Q: What does r2SCAN+rVV10 give for initially bare GaAs(110), after adsorbing 4.4 F per nm² (1.35 nm² cell) (remark: a rebuilt layer, which a real surface needn't reach; from a provisional projection)?
A: The baseline mean ICOHP per surviving Ga–As back bond, prior to modification, surface Ga that goes on to bond 2 added F is -5.43 eV and the avg. ICOHP (Ga–As back bonds, intact), after modification, surface Ga bound to 2 added F is -5.39 eV.

Q: What does r2SCAN+rVV10 give for initially bare In0.5Ga0.5As(110), after adsorbing 11.0 Cl per nm² (1.46 nm² cell) (remark: a rebuilt layer, which a real surface needn't reach; from a provisional projection; the alloy is an ordered stand-in)?
A: The initial mean ICOHP of the Ga–As back bonds that survive modification, for surface Ga that ends up lifted and bonded to 2 added Cl is -5.45 eV and the bond-averaged ICOHP after modification between a lifted surface Ga bound to 2 added Cl and the As neighbours to which it is still back-bonded is -4.70 eV.